Calculated properties

## P63/mcm Sc5Si3(0001) on P63/mmc Ti3AlC2(0001)
r²SCAN+rVV10 results
W_sep: 3.48 J/m2
shortest interatomic distance across the interface: 2.65 Å
work function of the film minus that of the substrate: -0.567 eV

## F-43m InAs (110) with a C2/m BaBiO3 (111) overlayer, lattice match 2
r²SCAN+rVV10 results
W_sep: 1.35 J/m2
shortest interatomic distance across the interface: 1.80 Å
interfacial dipole energy: -0.447 eV

## Im-3m Mo(111) on P-3m1 Sb2Te(0001)
r²SCAN+rVV10 results
W_sep: 2.68 J/m2
shortest interatomic distance across the interface: 2.74 Å
work function of the film minus that of the substrate: -0.339 eV

## F-43m TaRuSb (110) with a F-43m BP (110) overlayer
r²SCAN+rVV10 results
W_sep: 2.75 J/m2
shortest interatomic distance across the interface: 2.28 Å
interfacial dipole energy: 1.17 eV

## P-3m1 HfS2 (0001) with a R-3m RbLaS2 (0001) overlayer
r²SCAN+rVV10 results
W_sep: 0.291 J/m2
shortest interatomic distance across the interface: 3.23 Å
interfacial dipole energy: -2.97 eV

## I-42d CdSnP2 (101) with a Fm-3m Cu (110) overlayer, lattice match 3
r²SCAN+rVV10 results
remark: this method failed a lab check: work of separation
W_sep: 2.01 J/m2

## Pnma LaBO3 (101) with a P6_3/mmc Zr (10-10) overlayer
r²SCAN+rVV10 results
remark: this method failed a lab check: work of separation
W_sep: 1.59 J/m2

## Fm-3m TiC (100) with a P4/mcc TaTe4 (100) overlayer
r²SCAN+rVV10 results
W_sep: 0.662 J/m2
shortest interatomic distance across the interface: 2.24 Å
work function of the film minus that of the substrate: 0.275 eV

## Cmce Ba5Sb4(201) on P21/c La2SiO5(010)
r²SCAN+rVV10 results
W_sep: 1.04 J/m2
shortest interatomic distance across the interface: 2.57 Å
interfacial dipole energy: -0.333 eV

## Fd-3m ZnAl2O4 (110) with an Im-3m W (110) overlayer
r²SCAN+rVV10 results
remark: this method failed a lab check: work of separation
W_sep: 2.10 J/m2

## I4/mmm In(101) on P63/mmc Pm(0001)
r²SCAN+rVV10 results
W_sep: 2.19 J/m2
shortest interatomic distance across the interface: 3.20 Å
work function of the film minus that of the substrate: 0.579 eV

## Fm-3m Pt(111) on Fd-3m LaMg2(111), fit 3
r²SCAN+rVV10 results
W_sep: 4.20 J/m2
shortest interatomic distance across the interface: 2.57 Å
work function of the film minus that of the substrate: 2.62 eV

## P4_2/mnm CoGa3 (001) with an Im-3m Na (100) overlayer
r²SCAN+rVV10 results
W_sep: 1.49 J/m2
shortest interatomic distance across the interface: 2.85 Å
work function of the film minus that of the substrate: -1.96 eV

## P-3m1 SrMg2Bi2 (0001) with a P-3m1 CaO2H2 (0001) overlayer
r²SCAN+rVV10 results
W_sep: 0.573 J/m2
shortest interatomic distance across the interface: 2.11 Å
interfacial dipole energy: -2.59 eV

## CaO (110) covered by Cu (111)
r²SCAN+rVV10 results
remark: this method failed a lab check: a work of adhesion's change between two substrates
W_sep: 1.35 J/m2
work of adhesion (limited to the metal's work of cohesion): 1.35 J/m2
equilibrium wetting angle θ_eq: 106 degrees

## P6_3mc ZnO (11-20) with a Pnma LaYO3 (110) overlayer
r²SCAN+rVV10 results
W_sep: 1.68 J/m2
shortest interatomic distance across the interface: 1.91 Å
interfacial dipole energy: -1.88 eV

## C2/c Lu2SiO5 (11-1) with a Pnma GeSe (100) overlayer
r²SCAN+rVV10 results
W_sep: 0.714 J/m2
shortest interatomic distance across the interface: 1.99 Å
interfacial dipole energy: 1.39 eV

## R-3m RbLuSe2(0001) on R-3c Al2O3(0001)
r²SCAN+rVV10 results
W_sep: 0.472 J/m2
shortest interatomic distance across the interface: 2.72 Å
interfacial dipole energy: -1.38 eV

## ZrN (110) covered by NiAl (110)
r²SCAN+rVV10 results
W_sep: 2.83 J/m2
work of adhesion (limited to the metal's work of cohesion): 2.83 J/m2
equilibrium wetting angle θ_eq: 65.5 degrees
interfacial distance: 2.24 Å

## Fm-3m CdF2 (111) with a P6_3/mmc GaSe (0001) overlayer
r²SCAN+rVV10 results
W_sep: 0.478 J/m2
shortest interatomic distance across the interface: 3.08 Å
interfacial dipole energy: -0.851 eV

## F-43m BAs (110) with a Pnma Sb2Se3 (100) overlayer
r²SCAN+rVV10 results
W_sep: 0.385 J/m2
shortest interatomic distance across the interface: 2.05 Å
interfacial dipole energy: -0.516 eV

## Cmcm LaRh(010) on F-43m CdS(100), fit 2
r²SCAN+rVV10 results
remark: this method failed a lab check: work of separation
W_sep: 2.35 J/m2

## Pnma Sb2Se3 (100) with an I4/mmm La2O2Te (101) overlayer
r²SCAN+rVV10 results
W_sep: 0.378 J/m2
shortest interatomic distance across the interface: 2.94 Å
interfacial dipole energy: -1.59 eV

## Pm-3m SrTiO3 (110) with a Pnma YCrO3 (001) overlayer
r²SCAN+rVV10 results
W_sep: 3.30 J/m2
shortest interatomic distance across the interface: 1.90 Å
interfacial dipole energy: -0.166 eV

## Fm-3m Pt(111) on Fm-3m SrTe(100)
r²SCAN+rVV10 results
remark: this method failed a lab check: work of separation
W_sep: 1.62 J/m2

## Pnma BiCuS2 (001) with a Pm-3m YPd3 (100) overlayer
r²SCAN+rVV10 results
remark: this method failed a lab check: work of separation
W_sep: 1.90 J/m2

## P4_2/mnm IrO2 (101) with a Fm-3m Rh (111) overlayer
r²SCAN+rVV10 results
W_sep: 3.11 J/m2
shortest interatomic distance across the interface: 1.98 Å
work function of the film minus that of the substrate: -0.132 eV

## Ia-3 Lu2O3(100) on P42/mcm AgTaF6(001)
r²SCAN+rVV10 results
W_sep: 1.95 J/m2
shortest interatomic distance across the interface: 1.84 Å
interfacial dipole energy: -0.328 eV

## P4/mmm CoPt (101) with a P6_3/mmc Mg (0001) overlayer
r²SCAN+rVV10 results
W_sep: 3.00 J/m2
shortest interatomic distance across the interface: 2.49 Å
work function of the film minus that of the substrate: -1.28 eV

## Cmcm Hf3AlN (021) with a Fm-3m VN (100) overlayer
r²SCAN+rVV10 results
W_sep: 3.69 J/m2
shortest interatomic distance across the interface: 1.97 Å
work function of the film minus that of the substrate: -0.668 eV

## R-3c AlF3 (01-12) with a R3m InGaZnO4 (11-20) overlayer
r²SCAN+rVV10 results
W_sep: 0.711 J/m2
shortest interatomic distance across the interface: 1.80 Å
interfacial dipole energy: -2.69 eV

## P6_322 BaAl2O4 (0001) with a P6_3mc AlN (10-10) overlayer
r²SCAN+rVV10 results
W_sep: 2.80 J/m2
shortest interatomic distance across the interface: 1.79 Å
interfacial dipole energy: 0.776 eV